Computed values

We ran HSE on the (10$\bar{1}$4) surface of NiCO$_3$ in R$\bar{3}$c, no. 167 (O-terminated, with NiCO beneath, from the bulk band edges) and found that its VBM depth below vacuum is 8.27 eV.
When the (100) surface of alpha-CaZn$_2$(PO$_4$)$_2$ (terminated by 3 O, with ZnO beneath, from the bulk band edges) is calculated with r²SCAN, the VBM depth below vacuum is 8.00 eV.